Computed values

Q: What does r²SCAN+rVV10 give for SiMe2Cl2 adsorbed on Ru(0001), with a quarter layer of O in hcp hollows (2×2) (molecular adsorption, coverage 0.99 nm⁻²) (remark: not checked against measurements; at best metastable, as a reacted form is lower in r2SCAN+rVV10)?
A: The E_ads (negative for stable adsorption) is -0.96 eV.

Task: estimate the RPBE-D3//r²SCAN+rVV10 result for AsH3 adsorbed on amorphous Si3N4 with 4.3 NH2 and 4.3 NH per nm² (molecular adsorption, coverage 0.86 nm⁻²) (remark: not checked against measurements; one small patch, and a learned potential made the glass; the surface is metastable, as it has a lower form).
Answer: E_ads (negative for stable adsorption) -0.38 eV

Task: estimate the rev-vdW-DF2//r²SCAN+rVV10 result for COS on Si(100)-(2×1) with each dimer atom capped by a single Cl (molecular adsorption, coverage 0.85 nm⁻²) (remark: not checked against measurements).
Answer: E_ads (negative for stable adsorption) -0.15 eV

Task: estimate the r²SCAN+rVV10 result for PH3/a-SiO2 with 4.1 surface Si-CH3 groups per nm² (molecular adsorption, coverage 0.69 nm⁻²) (remark: not checked against measurements; one small patch, and a learned potential made the glass).
Answer: E_ads (negative for stable adsorption) -0.30 eV

Q: What does r²SCAN+rVV10 give for CO/hydroxylated m-HfO2(001), bridging OH density 7.6 nm⁻² (molecular adsorption, coverage 0.95 nm⁻²) (remark: not checked against measurements)?
A: The E_ads (negative for stable adsorption) is -0.46 eV.

Task: estimate the RPBE//rev-vdW-DF2 result for Mo((CH3)3CN)2(N(CH3)2)2 adsorbed on Mo/N-terminated β-Mo2N(001) (remark: the same calculation in rev-vdW-DF2 missed its lab check).
Answer: adsorption energy (negative values indicate binding) -0.86 eV and formation energy (reference phases: Mo(s), CH4(g), NH3(g), H2(g)) 12.12 eV

Q: What does rev-vdW-DF2//r²SCAN+rVV10 give for MeNH2 adsorbed on hydroxylated α-Al2O3(0001), with 15.3 bridging OH per nm² (molecular adsorption, coverage 0.73 nm⁻²) (remark: not checked against measurements)?
A: The E_ads (negative for stable adsorption) is -0.54 eV.

Q: What does rev-vdW-DF2//r²SCAN+rVV10 give for acetylacetone (enol) adsorbed on diamond(100)-(2×1), with one H on each dimer atom (molecular adsorption, coverage 0.99 nm⁻²) (remark: not checked against measurements)?
A: The E_ads (negative for stable adsorption) is -0.43 eV.